Calculated properties

| Crystal | Symmetry | Case | Method | Remark | Result |
|---|---|---|---|---|---|
| V3As2Se3 | P-62m | +1.5% shear strain between [0001] and [1-100] | DFT-LDA | not the ground state | calculated E_gap 0.0 eV |
| FeBr2 | - | sheet | GGA-PBE | without LO-TO splitting | highest Γ-point phonon frequency 223 cm⁻¹ |
| MgPbSeTe | P3m1, No. 156 | under 1.5 GPa pressure | HSE | - | calculated E_g^dir 1.802 eV |
| GaIn3S2Se2 | P3m1, No. 156 | - | PBE+D3(BJ) | - | Hill-averaged shear modulus G_H 15.99 GPa; Hill Young's modulus E_H 40.67 GPa; C11 72.94 GPa; C12 23.32 GPa; C13 12.68 GPa |